Computed values

tetragonal BaCoLaMg₂ in P4/mmm
functional: GGA-PBEsol
volume: 27.4 Å³/atom

trigonal Al₂In₂STe₃ in P3m1, (0001) biaxial strain, ε∥ = +2%, ε⊥ = 0
functional: rev-vdW-DF2
remark: doubtful: the gap is so narrow that the bands may be inverted
electron effective mass: 0.12 m₀

tetragonal CuNi₂PtRu₄ in P4mm
functional: r²SCAN
elastic stiffness coefficient c33: 317.8 GPa
elastic stiffness coefficient c44: 178.3 GPa
VRH Poisson's ratio: 0.313
longitudinal sound speed in the polycrystalline material: 5.803 km s⁻¹
isotropic aggregate VS: 3.029 km s⁻¹
elastic Debye temperature θD: 431.3 K

tetragonal GeIn₃Pt₄ in I4/mmm
functional: GGA-PBEsol
minimum optical phonon frequency ω_min at the Γ point (imaginary modes negative): 28.16 cm⁻¹

tetragonal Cl₅La₂Na₂Sb in I4/mmm
functional: rev-vdW-DF2
volume: 34.0 Å³/atom

monoclinic AgAl₅Co₂Ni₂ in P2/m, under 6 GPa pressure
functional: PBEsol+DMFT
largest long-lived d-shell local moment in the paramagnetic state: 0.225 Bohr magnetons
highest instantaneous on-site magnetic moment of the d electrons: 1.320 Bohr magnetons
mass enhancement m*/m: 1.364

trigonal ordered Hf₀.₇₅Ti₀.₂₅Pd₃ in P3̄m1
functional: r2SCAN+D3(BJ)-ATM
volume: 15.4 Å³/atom

monoclinic AsAu₂Ba₄P in P2/m
functional: r²SCAN
remark: without LO-TO splitting
highest Γ-point phonon frequency: 197 cm⁻¹

rhombohedral AsGa₃N₂ in R32
functional: HSE06
electron effective mass: 0.25 m₀

Cd2Zn4SeTe5 in P3m1
functional: PET-OMat-S (machine-learned potential)
arithmetic mean of the Voigt and Reuss shear moduli: 17.53 GPa
Young's modulus (Voigt–Reuss–Hill average): 45.79 GPa
elastic stiffness coefficient c11: 64.45 GPa
elastic stiffness coefficient c12: 26.21 GPa
elastic stiffness coefficient c13: 24.05 GPa
elastic stiffness coefficient c33: 77.77 GPa

NaLaZr2O6 in R3, -0.75% uniaxial strain along [1-100]
functional: GGA-PBEsol
calculated direct gap Eg,dir: 4.037 eV

monoclinic As₄CaGa₂Sr₂ in C2/m
functional: MACE-MPA-0 (machine-learned potential)
volume: 25.7 Å³/atom

orthorhombic CuRhTi in Cmcm
functional: MS-PBEl
calculated Eg: 0.00 eV

monoclinic ClH₃LiN in P2₁
functional: r2SCAN+D3(BJ)
formation energy from the elements: -0.99 eV per atom
experiment: ClH3LiN (phase not stated): formation enthalpy -121.1 kcal/mol (single crystal)

monoclinic Ag₃Ta₅ in C2/m, (010) in-plane biaxial strain of +0.8%
functional: r²SCAN
first-shell Ta bond distance (max.): 3.442 Å
ε⊥ (normal to the (010) plane): -0.722 %

tetragonal BaIrPb in P4/nmm
functional: OFR2
spectral reflectance at 589 nm: 50.87 %
index of refraction at 589 nm: 2.472
extinction coefficient at 589 nm: 2.841
index of refraction at 193 nm: 1.180
extinction coefficient at 193 nm: 1.944